ordered Ga0.75Al0.25As [Pm], +1% equibiaxial strain in (001) by GFN1-xTB (tight binding) → elastic strain energy 1.786 meV per atom, mean in-plane normal stress in the tension-positive convention 1.137 GPa
ordered Hf0.5Ti0.5Si [P2_1/m], uniaxial strain ∥ [010]: +1% by PET-OMat-S (machine-learned potential) → elastic strain energy 0.937 meV per atom, uniaxial stress (+ tensile, − compressive) 1.789 GPa
ordered Si0.5Ge0.5 [P3m1], +1.5% biaxial strain parallel to (0001), zero out-of-plane strain by PET-OMAD-S (machine-learned potential) → elastic strain energy 5.487 meV per atom, mean in-plane normal stress in the tension-positive convention 2.675 GPa
ordered HgS0.25Se0.25Te0.5 [P3m1], under uniaxial strain of +2.4% in the [0001] direction, other dimensions fixed by Stillinger-Weber (force field) → elastic strain energy 4.124 meV per atom, uniaxial stress (+ tensile, − compressive) 1.811 GPa